Task: estimate the HSE06 on r2SCAN geometries result for an interstitial metal atom, Y, in a-SiN:H with hydrogen concentration of 20 at.% (charge +1, Fermi level at mid-gap, mean over cells' lowest sites) (remark: not checked against measurements; the glass is a bond-switching model).
Answer: solution energy relative to an isolated Y atom -6.13 eV

Task: estimate the PBEsol on r2SCAN geometries result for substitutional Si on the N site in ZrN (zirconium(III) nitride) [Fm-3m] (rich limits set by the pure elements or spontaneous vacancies, ignoring other compounds) (remark: not checked against measurements).
Answer: solution energy of Si under Zr-rich conditions, relative to bulk Si 2.38 eV and solution energy of Si under N-rich conditions, relative to bulk Si 5.35 eV

Q: What does HSE06 on r2SCAN geometries give for one extra La atom in amorphous SiC:H containing 42% H (charge +2, Fermi level at mid-gap, mean over cells' lowest sites) (remark: not checked against measurements; the glass is a bond-switching model; charge or spin leaves the guest in some cells)?
A: The solution energy relative to an isolated La atom is -2.00 eV.

Q: What does r2SCAN+rVV10 give for one CO molecule in hydrogenated amorphous silicon carbonitride (SiCN:H) with 21% H (modelled as Si46N32C26H28) (at one cell's lowest site, centred 2.65 Å from the nearest atom of the undisturbed glass, closest contact C to H 2.53 Å) (remark: not checked against measurements; the glass is a bond-switching model; for the intact gas, which may also react with the glass)?
A: The gas insertion energy E_ins (w.r.t. the free gas, negative for binding) is -0.32 eV and the zero-point energy correction to the solution energy is 0.02 eV.